- a free-standing (101) film of 6 cation layers cut from tetragonal (P42/nmc) HfO2, indexed on a 3.6 × 3.6 × 5.2 Å cell, with 2 H2O taken up on each face, doped with 2 Al for Hf and 1 O vacancy per 45 Å² cell, dopants in the second cation layer at the face with the lower vacuum level before doping: r²SCAN+rVV10 (remark: not checked against measurements; includes the doped film's leaving its phase) mean effective coordination number (ECoN) of Al 4.7, mean Al–ligand bond length 1.869 Å, mean Al Bader charge 2.51 e, minimum Al–Al separation 3.08 Å, minimum distance between Al and the oxygen vacancy 2.44 Å, avg. bond-vector change (far from dopants) 0.22 Å
- silicon (001) (clean, 2x1 reconstruction), band of the symmetric Sn-H stretch of SnH2 bonded to Ge (one mode per cell) at the reacting site after the step SnH4(g) → SnH3* + H* (at neighbouring atoms of two dimers in one row (bare Si and bare Ge)), lateral cell size 2.4 nm²: r²SCAN+rVV10 (remark: not checked against measurements; the product may have lower forms) surface-normal component of the infrared intensity per cell 63 km/mol
- aminated monoclinic HfO2(001), with 3.8 bridging NH2 and 3.8 bridging OH per nm², Cl atom (bonded to N of the surface) of reacted Cl2 (split into Cl (on Hf) and Cl (on N)), coverage 0.95 per nm²: r²SCAN on r²SCAN+rVV10 geometries (remark: the surface is metastable, as it has a lower form; other products may be lower; less sure, as electrons probably drifted into a level that the hole pulls down) atoms-in-molecules (AIM) charge on Cl with the core vacancy present and its charge counted 0.43 e, gain in QTAIM electron population of the adsorbate due to the core hole (exaggerates the charge transfer) 0.52
- clean (111) surface of rhodium, C atom (bonded to 3 H and N; one of 3 alike) of intact adsorbed AlH3(NMe3), coverage 1.01 × 10¹⁴ cm⁻²: PBEsol ΔSCF on r²SCAN+rVV10 geometries (remark: not checked against measurements; partly dissociated, with a bond stretched by over 18%; the hole is probably overscreened in this small cell; a charge-transfer final state, so the main line may lie higher) core-level C 1s binding-energy shift (relative to C bonded to 3 H and N in gaseous AlH3(NMe3), after adding the adsorbate-free surface's work function) 0.58 eV
- RP-phase Sr<sub>4</sub>Ti<sub>3</sub>O<sub>10</sub> co-doped with 1 K at the Sr site and 1 Ta at the Ti site per 2 f.u., lowest-energy arrangement found, stress-free, space group C2, axes of the ideal Ruddlesden-Popper cell with a ≤ b: PBEsol on r²SCAN+rVV10 geometries (remark: not checked against measurements) ⟨Z*<sub>aa</sub>⟩ of Sr 2.46 e, average Born effective charge of Sr along the b axis 2.47 e, Born effective charge along c averaged over all Sr ions 2.66 e, ⟨Z*<sub>aa</sub>⟩ of K 1.10 e, average Born effective charge of K along the b axis 1.11 e, Born effective charge along c averaged over all K ions 1.42 e
- Nb(110) surface carrying 4.3 adsorbed iodine atoms per nm², with no termination before adsorption, removal of one surface atom as NbI3(g), lateral cell area of 0.92 nm²: RPBE//r²SCAN+rVV10 (remark: not checked against measurements; an upper bound) E<sub>rem</sub>, lowest value among the sites found, any ligands sourced from the surface 7.62 eV
- bare GaN(10-10) surface, O atom (bonded to O, and to Ga of the surface) of intact adsorbed O3, coverage 1.01 × 10¹⁴ cm⁻²: r²SCAN on r²SCAN+rVV10 geometries (remark: at best metastable, as a reacted form is lower) O Bader charge (ground state) -0.56 e
- amorphous In-Ga-Zn oxide (In:Ga:Zn = 2:3:1), nearest metal to an H on metal at interstitial H (charge -1): HSE06 on r²SCAN geometries (remark: such values missed their lab check, which had only other elements; a learned potential made the glass; some sites aren't minima in HSE06; some sites include a lasting rearrangement of the glass; most sites probably have a lower form) mean absolute nuclear quadrupole coupling constant C_Q of indium-115 across 11 sites where that atom is indium 287 MHz, smallest absolute ¹¹⁵In quadrupole coupling constant C_Q among 11 sites where the atom is In 132 MHz, max abs(C_Q) for ¹¹⁵In over 11 sites where that atom is In 429 MHz, standard deviation (1σ) of the magnitude of the ¹¹⁵In quadrupolar coupling constant C_Q over 11 In sites 91 MHz, mean abs(C_Q) of ¹¹⁵In over 5 sites coordinated by 4 O and 1 H 302 MHz, mean abs(C_Q) of ¹¹⁵In over 6 sites coordinated by 5 O and 1 H 275 MHz
- amorphous In-Zn oxide (In:Zn = 1:5), Zn atom (with a share of the trapped electrons; neighbours O at 1.97, 2.04 and 2.16 Å; nearest metal In at 2.61 Å; 3.68 Å from the defect) at an O vacancy holding one H (charge -1; as H on metal; the missing O was bonded to 2 In and 2 Zn; nearest metals Zn at 1.8 Å, In at 2.3 Å, In at 2.4 Å, Zn at 2.7 Å and Zn at 3.6 Å): r2SCAN (remark: such values missed their lab check; a learned potential made the glass; it may ionize in a larger cell; metals trap two of the electrons, and in HSE06 such forms are almost never as stable as charge +1; the sign means little, as η is near 1) ⁶⁷Zn quadrupole coupling constant (C_Q) -12.5 MHz, asymmetry η<sub>Q</sub> of the quadrupole coupling tensor 0.87
- amorphous In-Ga-O with In:Ga = 3:1, In atom (bonded to 6 O; 3.60 Å from the defect) at an O vacancy with one H 2.6 Å away (charge -1; as H on metal; the missing O was bonded to 3 In; the metals nearest to the vacant site are In at 1.6 Å, In at 2.2 Å, In at 2.5 Å, In at 2.8 Å and Ga at 3.0 Å): HSE06 on r²SCAN geometries (remark: such values missed their lab check, which had only other elements; a learned potential made the glass; it may ionize in a larger cell; metals trap two of the electrons, and in HSE06 such forms are almost never as stable as charge +1) ¹¹⁵In quadrupole coupling C_Q (eQV_zz/h) -186 MHz
- ZrH<sub>2</sub>Cl<sub>2</sub> + SiH<sub>4</sub> → ZrH<sub>3</sub>Cl + SiH<sub>3</sub>Cl (gas-phase ligand exchange): ωB97X-D3(BJ) 298 K reaction entropy at 1 bar 8.8 J/(mol K), zero-point energy difference (products minus reactants) -2.3 kJ mol⁻¹
- amorphous indium gallium zinc oxide with an atomic ratio of In:Ga:Zn = 3:1:2, In atom (bonded to 6 O; to 5 O without the defect; 3.98 Å from the defect) at an O vacancy holding two H (charge +2; as one H on metal and a hydroxyl; the missing O was bonded to 4 In; nearest metals In at 2.1 Å, In at 2.3 Å, In at 2.3 Å, In at 2.6 Å and Ga at 3.5 Å): LAK on r²SCAN geometries (remark: such values missed their lab check, which had only other elements; a learned potential made the glass) ¹¹⁵In quadrupole coupling C_Q (eQV_zz/h) 126 MHz